Computed values

When C on N's site next to Ti on Al's site in wurtzite AlN (P63mc) (in its lowest form at each charge) is calculated with HSE (remark: not checked against measurements), the change in formation energy at a hydrostatic volume change of -1.5% (charge +1, Fermi level at the valence band top) is 116 meV, the change in formation energy at a hydrostatic volume change of +1.5% (charge +1, Fermi level at the valence band top) is -112 meV, the change in formation energy at -2% biaxial strain in the (001) plane (charge +1, Fermi level at the valence band top) is 249 meV, the change in formation energy at +2% biaxial strain in the (001) plane (charge +1, Fermi level at the valence band top) is -236 meV, the change in formation energy at -1% strain under uniaxial stress along [100] in the most favourable orientation (charge +1, Fermi level at the valence band top) is 38 meV and the change in formation energy at +1% strain under uniaxial stress along [100] in the most favourable orientation (charge +1, Fermi level at the valence band top) is -41 meV.

When an ordered monolayer of the alkene C14H12 (Si-H* + R-CH=CH2 → Si-CH2CH2R*, R = biphenyl-4-yl) on H/Si(100)-(2×1) (1 H on each dimer atom) (Γ = 3.38 molecules nm⁻², 2/cell) is calculated with BEEF-vdW on rev-vdW-DF2 geometries (remark: this kind of calculation missed its lab check; such changes were mostly too negative), the change in work function on coating (the step in the vacuum level, with no band bending) is -0.56 eV.

We ran PBEsol on HSE06 geometries on the complex formed by a silicon vacancy and a magnesium substitutional on silicon in 4H-SiC (4H, q = +1, S = 3/2, Si(k)–Si(k) sites, approx. C1 symmetry) (remark: such values missed their lab check; a state with opposed spins is lower; the ground state is unsure; not corrected for spin contamination; values under 150 MHz may be the supercell's) and found that its zero-field splitting D (spin-spin part only) is -811 MHz and its size of the zero-field splitting E (spin-spin part only) is 45 MHz.

We ran r2SCAN-D4//ωB97X-D3(BJ) on the product complex of the gas-phase reaction Al(CH3)3 + Si(OH)3(Si(OH)3) → Al(Si(OH)3)(CH3)2 + Si(OH)3(CH3) (singlet; second reactant: a molecular model of an oxygen vacancy, which is an Si-Si bond; surface modeled: silica) (remark: not checked against measurements) and found that its enthalpy at 298 K relative to the separated reactants is -145.5 kJ/mol.